We ran r2SCAN+rVV10 on the reaction N-[C6H12BO2]* + HfCl4 → N-HfCl3* + [C6H12BO2]Cl at a full inhibitor layer of pinacolborane (bound by HBpin + H* → BC6H12O2* + H2; 1.7 per nm²) on amorphous Si$_3$N$_4$, surface groups: 4.3 NH$_2$/nm² + 4.3 NH/nm² (1.16 nm² supercell) (remark: an unconfirmed saddle; one patch of a glass that a learned potential made; the slab has a lower form) and found that its Bader charge of the reacting N atom at the transition state is -1.76 e, its Bader charge of the reacting B atom at the transition state is 2.27 e, its Bader charge of the reacting Hf atom at the transition state is 2.53 e and its Bader charge of the reacting Cl atom at the transition state is -0.74 e.

We ran optB88-vdW//r2SCAN+rVV10 on the reaction [C5H14NSi]* + TiBr4 → Br* + [C5H14NSi]TiBr3* at a full inhibitor layer of (dimethylamino)trimethylsilane (bound by SiMe3(NMe2) → SiC5H14N* + ½ H2; 1.9 per nm²) on bare Ru(0001) (1.57 nm² cell) (remark: not checked against measurements) and found that its reaction energy (from the separated reactants to the adsorbed products) is -0.94 eV.

We ran transition-state theory on optB88-vdW//r2SCAN+rVV10 on the reaction MoCl5 → MoCl5* (between the inhibitors) at a full inhibitor layer of benzenethiol (bound by PhSH → C6H5S* + ½ H2; 2.8 per nm²) on clean TiN(100) surface (A = 1.78 nm², P = 10 Pa) (remark: not checked against measurements; a lower path may exist; from a constrained structure, not a true saddle; the inhibitors move aside, over an unknown barrier; the top may be a constrained point on the way into the layer; with estimated vibrations) and found that its log10 of the rate constant of the reaction from the adsorbed state in s⁻¹ (400 °C) is -1.1.

When MoCl5 adsorbed on a full inhibitor layer of (dimethylamino)dimethyl(octyl)silane (bound by SiMe2(nOct)(NMe2) + H* → SiC10H23* + C2H7N; 2.8 per nm²) on amorphous SiO$_2$ surface with an OH density of 4.1 nm⁻² (1.45 nm² supercell) is calculated with transition-state theory on HSE06-D3(BJ)//r2SCAN+rVV10 (remark: not checked against measurements; one patch of a glass that a learned potential made; the slab has a lower form; with estimated vibrations), the Arrhenius activation energy of molecular desorption (400 °C) is 0.84 eV, the log10 of the rate constant of molecular desorption in s⁻¹ (250 °C) is 8.5, the log10 of the rate constant of molecular desorption in s⁻¹ (400 °C) is 10.3 and the log10 of the rate constant of molecular desorption in s⁻¹ (550 °C) is 11.4.

We ran optB88-vdW//r2SCAN+rVV10 on a full inhibitor layer of (dimethylamino)dimethyl(3,3,3-trifluoropropyl)silane (bound by SiMe2(C2H4CF3)(NMe2) + H* → SiC5H10F3* + C2H7N) on amorphous HfO$_2$ surface with an OH density of 6.7 nm⁻² (1.19 nm² slab cell, inhibitor loading 1.7 molecules/nm²) (remark: r2SCAN+rVV10 missed its lab check on layers' densities and losses; one patch of a glass that a learned potential made) and found that its mean reaction energy per molecule is -1.37 eV.

When the reaction Ge-H* + Ru(EtCp)2 → Ge-Ru(EtCp)* + EtCpH (Ru(EtCp)2 = bis(ethylcyclopentadienyl)ruthenium) at a full inhibitor layer of (dimethylamino)trimethylsilane (bound by SiMe3(NMe2) + H* → SiC3H9* + C2H7N; 3.3 per nm²) on Si$_{0.5}$Ge$_{0.5}$(100) surface with each dimer's Si bearing OH and its Ge bearing H, on alternate sides of the dimer row (A = 1.22 nm², P = 10 Pa) is calculated with transition-state theory on optB88-vdW//r2SCAN+rVV10 (remark: not checked against measurements; a structure isn't fully relaxed; from a constrained structure, not a true saddle; one random arrangement of the alloy; the final products' energy is unknown; with estimated vibrations), the log10 of the net rate per site in s⁻¹, ignoring competing reactions (150 °C) is -70.9, the log10 of the net rate per site in s⁻¹, ignoring competing reactions (250 °C) is -57.5 and the log10 of the net rate per site in s⁻¹, ignoring competing reactions (350 °C) is -48.4.

We ran transition-state theory on r2SCAN+rVV10 on the reaction Hf(NMe2)4 → C8H23HfN4* + H* (by C-H scission; Hf(NMe2)4 = tetrakis(dimethylamido)hafnium) at a full inhibitor layer of aniline (bound by aniline → C6H6N* + ½ H2; 3.9 per nm²), less one molecule per cell, on clean (100) facet of Cu (A = 1.01 nm², P = 10 Pa) (remark: not checked against measurements; a product has no bond to the surface, and might desorb; assumes that the H is carried off; from a constrained structure, not a true saddle; the inhibitors move aside, over an unknown barrier; with estimated vibrations) and found that its log10 of the net rate per site in s⁻¹, ignoring competing reactions (150 °C) is -8.6, its log10 of the net rate per site in s⁻¹, ignoring competing reactions (250 °C) is -8.0 and its log10 of the net rate per site in s⁻¹, ignoring competing reactions (350 °C) is -7.6.

When the reaction [C5H7O2]* + MoO2Cl2 → Cl* + [C5H7O2]MoO2Cl* at a full inhibitor layer of acetylacetone (enol) (bound by Hacac + OH* → C5H7O2* + H2O; 3.6 per nm²), less one molecule per cell, on amorphous Al$_2$O$_3$ surface with an OH density of 7.2 nm⁻² (A = 1.11 nm², P = 10 Pa) is calculated with transition-state theory on HSE06-D3(BJ)//r2SCAN+rVV10 (remark: not checked against measurements; a surface atom is drawn up, over an unknown barrier; from a constrained structure, not a true saddle; one patch of a glass that a learned potential made; the product can fall back, so it assumes a further step that takes 1 s; the slab has a lower form; the top may be a constrained point on the way into the layer; with estimated vibrations), the log10 of the net rate per site in s⁻¹, ignoring competing reactions (550 °C) is -12.7.